Formula	Case	Functional	Internuclear separation R(In–P) [Å]
gaseous In(PH3)	name: (phosphine)indium	ωB97X-D3(BJ)	2.843